{"compound": "dissociative electron attachment to gas-phase SiH₃Br yielding SiH₂Br⁻ + H", "method": "PBE0-D3(BJ)//ωB97X-D3(BJ)", "remark": "not checked against measurements", "minimum energy thermochemically required for the reaction at 0 K [eV]": 1.76}
{"compound": "pristine W(110)", "system": "trimethylaluminium adsorbed on a full inhibitor layer of (dimethylamino)trimethylsilane (bound by SiMe3(NMe2) → SiC5H14N* + ½ H2; 2.0 per nm²), less one molecule per cell,, 1.48 nm² cell", "method": "transition-state theory on r2SCAN+rVV10", "remark": "not checked against measurements; with estimated vibrations", "Arrhenius desorption activation energy of the intact molecule at 250 °C [eV]": 2.22, "log₁₀ of the Arrhenius prefactor for desorption of the intact molecule, in s⁻¹, at 250 °C": 19.3, "log10 of the molecular desorption rate constant in s⁻¹ at 150 °C": -7.1, "log10 of the molecular desorption rate constant in s⁻¹ at 250 °C": -2.1, "log10 of the molecular desorption rate constant in s⁻¹ at 350 °C": 1.3}
{"compound": "perovskite-phase SrTiO₃ with Ba occupying 4 of the Sr sites in 8 formula units", "system": "one quasi-random cell, (110) film at +2% biaxial strain, space group Cc, pseudocubic axes a ≤ b", "method": "LDA", "remark": "the same calculation in PBEsol on the r2SCAN+rVV10 structure missed its lab check; for one orientation of the dopants", "aa component of the electronic dielectric tensor": 6.19, "bb component of the electronic dielectric tensor": 6.19, "optical-frequency dielectric constant for E ∥ c": 5.81}
{"compound": "reaction MoH2(EtCp)2(g) + 28/3 O3(g) → Mo(s) + 14 CO2(g) + 10 H2(g)", "method": "ωB97M(2) with measured sublimation enthalpies", "remark": "the same calculation in ωB97M-V missed its lab check", "ΔH_298K for the reaction [eV]": -74.58}